DFT results

crystal	space group	theory	band center of the strongest IR absorption [cm-1]	integrated molar absorption coefficient of the strongest IR band [km/mol]	ΣI_IR [km/mol]	largest ωLO among the polar modes [cm-1]
C₂₄H₂₀BCs	I-42m, No. 121	r2SCAN+rVV10 and r2SCAN	756	280	1818	3163
Sr₆HoSc(BO₃)₆	R-3, No. 148	r²SCAN	1195	7419	24728	1355
Ge₂SeS	R3m, No. 160	r2SCAN+rVV10 and r2SCAN	228	543	874	355
Hf₃Pd₄Bi₂Sb₂	I-42m, No. 121	r²SCAN	178	580	1330	197
Na₂SO₃	P-3, No. 147	r²SCAN	948	1335	2152	1040
Cs₃W₂Cl₉	P6₃/mmc, No. 194	r2SCAN+U+rVV10 and HSE06	301	366	1082	320
MnGaTaO₆	P4₂nm, No. 102	r2SCAN+U and HSE06	560	3190	12448	830
RbSrCl₃	Pnma, No. 62	r2SCAN+rVV10 and r2SCAN	217	130	613	262
kosmochlor (NaCrSi₂O₆)	-	r2SCAN+U and HSE06	880	1501	7956	1175
P2TeO6F2	P-3	r2SCAN+rVV10 and r2SCAN	996	7110	11814	1182
Rb₂MoAs₂O₉	P-1, No. 2	r²SCAN	766	1814	8606	979
CsErCdTe₃	Cmcm, No. 63	r2SCAN+rVV10 and r2SCAN	96	246	710	176
Sr₂CaMgSe₄	P2/m, No. 10	r2SCAN+rVV10 and r2SCAN	137	425	2336	272
AgTiMoO₆	P1, No. 1	r2SCAN and HSE06	517	2302	13181	857
C₆H₆CdN₄O₄	P-1, No. 2	r2SCAN+rVV10 and r2SCAN	3237	2146	10041	3675
MgGa₂Te₃Se	P1, No. 1	r2SCAN+rVV10 and r2SCAN	250	246	1466	292
spinel MgCr₂S₄	-	r2SCAN and PBEsol+U	309	1333	2445	407
AgHgPS4	Pc	r²SCAN	503	490	2470	550
chalcopyrite AgAlSe₂	-	r²SCAN	360	360	1030	389
NH4NaPO3F·H2O	Pc	r2SCAN+rVV10 and r2SCAN	3077	1173	10144	3613
SrZnTeO₅	C2/c, No. 15	r²SCAN	659	847	5089	781
IrPTe	Pbca, No. 61	r²SCAN	369	183	1159	408
Ba₃ZnO₄	R-3c, No. 167	r²SCAN	211	1633	4873	590
Cu₃VSeS₃	R3m, No. 160	r²SCAN	446	324	467	454
Li2Cr2O7·2H2O	C2/c	r²SCAN	3549	1696	11049	3572
RbSbO₂	C2/c, No. 15	r²SCAN	275	1138	2036	655
GaAl₃N₄	P-43m, No. 215	r²SCAN	671	4079	7912	874
RbCrO₃Cl	P2₁/c, No. 14	r²SCAN	1005	499	1456	1045
Ba₄MnRuO₈	Cmmm, No. 65	r2SCAN+U and HSE06	439	2452	14595	641
BaGeTeO₆	P312, No. 149	r²SCAN	520	2149	5410	734
La₄Ti₃O₁₂	R-3, No. 148	r²SCAN	252	4792	27993	743
LaAg(CO3)2	C2/c	r²SCAN	1363	2956	8493	1596